DFT results

isolated neutral Rb–Tl atom pair, lowest state found, E<sub>int</sub>/V<sub>nn</sub>, with V<sub>nn</sub> the nuclear repulsion energy by scalar-relativistic r²SCAN (remark: not checked against measurements) → ratio of the interatomic potential to the unscreened nuclear Coulomb repulsion at 0.35 Å 0.0827, ratio of the interatomic potential to the unscreened nuclear Coulomb repulsion at 0.4 Å 0.0653, ratio of the interatomic potential to the unscreened nuclear Coulomb repulsion at 0.45 Å 0.0517, ratio of the interatomic potential to the unscreened nuclear Coulomb repulsion at 0.5 Å 0.0409, ratio of the interatomic potential to the unscreened nuclear Coulomb repulsion at 0.6 Å 0.0267, ratio of the interatomic potential to the unscreened nuclear Coulomb repulsion at 0.7 Å 0.0183
clean Pt(111) surface, tetrakis(dimethylamido)hafnium adsorbed on a full inhibitor layer of butanethiol (bound by BuSH → C4H9S* + ½ H2; 5.4 per nm²), less one molecule per cell,, 1.67 nm² surface unit cell, gas-phase pressure of 10 Pa by transition-state theory on rev-vdW-DF2//r²SCAN+rVV10 (remark: not checked against measurements; with estimated vibrations) → base-10 logarithm of the equilibrium fractional coverage of the intact adsorbate at 250 °C, without reactions -9.5
low-density amorphous InGaZnO<sub>4</sub> (5.24 g/cm³), In atom (bonded to 5 O; 2.60 Å from the defect) at interstitial H (charge -1; as a hydroxyl; nearest metals Ga at 2.5 Å, In at 2.6 Å, Zn at 2.8 Å, In at 3.0 Å and In at 3.1 Å) by r²SCAN (remark: such values missed their lab check, which had only other elements; a learned potential made the glass; metals trap two of the electrons, and in HSE06 such forms are almost never as stable as charge +1) → C_Q (e²qQ/h) of ¹¹⁵In -365 MHz, quadrupolar asymmetry parameter η<sub>Q</sub> 0.67
HI adsorbed on Co(0001) by rev-vdW-DF2 → d(I_ads–Co_surf), shortest 2.65 Å, I–H bond length in the adsorbate 1.69 Å
the reaction 2 Ru(dmbd)(CO)3(g) + 3 SiH3N(CH3)2(g) → Ru2Si3(s) + 3 CH3NCH2(g) + 6 C2H2(g) + 6 CO(g) + 10 H2(g), dmbd: 2,3-dimethylbutadiene by ωB97M(2) with measured sublimation enthalpies and rev-vdW-DF2's formation energy of the solid (remark: the same calculation in ωB97M-V missed its lab check) → ΔH<sub>rxn</sub>(298 K) 19.01 eV
CoCp(CO)2 adsorbed on bare Si0.5Ge0.5(100), with buckled dimers (p(2×2)), adsorbed as the whole molecule, 0.82 per square nanometre by r²SCAN+rVV10 (remark: partly dissociated, with a bond stretched by over 18%; one random arrangement of the alloy) → adsorbate charge state from Bader charge analysis (net charge, electron gain negative) -0.60 e, vacuum energy level shift on adsorption -0.58 eV
B1 tantalum carbide, chlorine substituting for carbon (Cl<sub>C</sub>) by r²SCAN (remark: not checked against measurements) → diagonal component of the isotropic elastic dipole tensor, P<sub>11</sub> = P<sub>22</sub> = P<sub>33</sub> (positive for lattice expansion) 25.3 eV
amorphous form of AlF<sub>3</sub>, reaction Al* + 3 F* + 2 SiH4(g) → Al vacancy + AlH2F(g) + 2 SiH3F(g) at a top Al atom (originally bonded to 5 F), 1.39 nm² slab cell by HSE06-D3(BJ)//r²SCAN+rVV10 (remark: r2SCAN+rVV10 missed its lab check on which materials etch; one site of one small amorphous model) → overall reaction energy per atom removed 5.04 eV
gaseous BF3, name: boron trifluoride by r²SCAN-D4//ωB97X-D3(BJ) (remark: this method's mean absolute error is over its lab check's limit) → first vertical ionization energy 14.77 eV
the reaction SiHBr3* → SiBr3* + H* on Si-terminated hexagonal MoSi2(10-11) by rev-vdW-DF2 (remark: DFT didn't follow the whole path) → d<sub>TS</sub>(Si-H), breaking bond 1.56 Å, magnitude of the imaginary frequency at the transition state in the rigid-slab approximation 128 cm^-1, transition-state net Bader charge of the adsorbate -0.13 e, ΔZPE‡ (forward) -0.06 eV
polar orthorhombic HfO<sub>2</sub> with Ti substituting for 12.5% of the cations, zero stress, single Hf<sub>28</sub>Ti<sub>4</sub>O<sub>64</sub> SQS, homogeneous polarization switching via Pbcm, O ions crossing the cation planes by r²SCAN (remark: the same calculation in r2SCAN+rVV10 missed its lab check; real films switch at far lower fields) → intrinsic coercive field from max. dE/dP along the path, forward switching 15.9 MV/cm, intrinsic coercive field for backward switching, from the steepest slope of the energy path 15.8 MV/cm
ferroelectric orthorhombic hafnium oxide, hydrogen interstitial (H<sub>i</sub>), net magnetization 1 μB (q = 0), 0 μB (q = -1), metastable geometry for q = 0 by DD-r²SCAN (remark: one charge is never the lowest (negative U)) → mass-weighted lattice relaxation ΔQ between the 0 and -1 charge states 4.57 amu^½ Å, largest shift in atomic position between the relaxed 0 and -1 charge states 0.45 Å
hydrogen-passivated germanium (110) surface, reaction SiHSiH3(g) + H* → SiH2(SiH3)* (insertion in a surface bond) at a surface Ge atom, in-plane supercell area 1.36 nm² by r²SCAN+rVV10 (remark: not checked against measurements; a structure isn't fully relaxed) → overall reaction energy, from the separated reactants to the product -3.10 eV
clean (110) surface of RuAl, surface Al atom (bonded to 6 Ru and 3 Al, and to Co of the adsorbate; level with the adsorbate-free surface's top heavy atom; one of 2 alike) beside intact adsorbed CoCp2, θ = 1.00 nm⁻² by r²SCAN+rVV10 (remark: partly dissociated, with a bond stretched by over 18%; at best metastable, as a reacted form is lower) → minimum Al–Ru bond length 2.56 Å, longest Al–Ru bond 2.70 Å, shortest Al-Al bond distance 2.90 Å, maximum Al–Al bond length 3.00 Å, Al(surface)-Co(adsorbate) bond distance 2.60 Å
reaction Ni(Me-amd)* + H* → Ni* + HMe-amd* on Ni(111), HMe-amd: N,N'-dimethylacetamidine, Me-amd: N,N'-dimethylacetamidinate by r²SCAN+rVV10//rev-vdW-DF2 (remark: the same calculation in rev-vdW-DF2 missed its lab check) → E<sub>a</sub> relative to separately adsorbed reactants 1.38 eV
gas-phase reaction Mo(iPrCp)2H2 + NH3 → Mo(iPrCp)H2(NH2) + iPrCpH by r²SCAN-D4//PBE0-D3(BJ) (remark: not checked against measurements; the saddle lies below the separated products; the functionals disagree widely; the barrier from the reactants' complex may be much higher) → one-step activation enthalpy at 298 K relative to the separated reactants 165.8 kJ mol⁻¹
gaseous SiCl3(O2CH)⁺, doublet, cation of: trichloro(formato)silane by ωB97X-D3(BJ) → shortest center-to-ligand Si-Cl distance 1.969 Å, center-to-ligand d<sub>max</sub>(Si–Cl) 2.067 Å, shortest center-to-ligand Si-O distance 1.718 Å, center-to-ligand d<sub>max</sub>(Si–O) 3.023 Å, smallest angle subtended at silicon by two bonded chlorine atoms 112 degrees, maximum bond angle θ(Cl-Si-Cl) 117 degrees
formation of the Cl⁺ fragment ion from gaseous TiCl<sub>4</sub>(AsH<sub>3</sub>)⁺ by neutral loss of TiCl<sub>3</sub>(AsH<sub>3</sub>) by ωB97M-V//ωB97X-D3(BJ) (remark: not checked against measurements) → D(0 K) 6.79 eV
one Re atom on suspended single-layer 1H-WS<sub>2</sub> with two vertically aligned S vacancies, one per face, TS for passing through the sheet by r²SCAN+rVV10 → sheet distortion energy (E<sub>dist</sub>) 5.47 eV
amorphous InZnO_x (In/Zn = 1/5), Zn atom (bonded to 5 O; to 4 O without the defect; 1.73 Å from the defect) at an O vacancy (charge +2; the missing O was bonded to 4 Zn; nearest metals Zn at 1.7 Å, Zn at 2.1 Å, Zn at 2.9 Å, Zn at 2.9 Å and Zn at 3.0 Å) by HSE06 on r²SCAN geometries (remark: such values missed their lab check; a learned potential made the glass) → ⁶⁷Zn NMR quadrupolar coupling parameter C_Q 9.2 MHz
gas-phase reaction BMe2F → BMeF + Me by PBE0-D3(BJ) (remark: not checked against measurements) → bond-breaking enthalpy at 298 K 431.8 kJ mol⁻¹, molar reaction entropy Δ_rS_m at 298 K and 1 bar 164 J/(mol K)
TiSi2 (space group Fddd), (111) surface, outer planes as cut: Si/Si/Si/Ti at depths of 0.0/0.3/1.2/1.5 Å, axes: 4.8 × 8.3 × 8.5 Å by r²SCAN+rVV10//rev-vdW-DF2 (remark: not checked against measurements) → surface formation energy (at mid-range chemical potentials) 2.19 J/m2
gaseous PtOBr⁺, triplet, cation of: bromooxoplatinum by ωB97X-D3(BJ) → vibrational zero-point energy 0.084 eV
the reaction (CH3)3CNH* → (CH3)3CN* + H* on Al-terminated Al3Ta(110) by r²SCAN+rVV10//rev-vdW-DF2 (remark: the same calculation in rev-vdW-DF2 missed its lab check) → forward barrier E<sub>a</sub>,fwd, referenced to the adsorbed reactant 1.31 eV